Simulation summary

Q: What does hybrid DFT (HSE06) give for a (11-20)-oriented wurtzite InSb surface (film thickness 11.7 Å)?
A: The ionization potential is 5.05 eV.
As measured, InSb (F-43m) has an ionisation energy of 4.8 eV (photoemission threshold).

Q: What does DFT-PBE give for PtNi2Cu2Al5 [No. 156]?
A: The density of states within about 0.4 eV of the Fermi level is 0.311 states/eV per atom.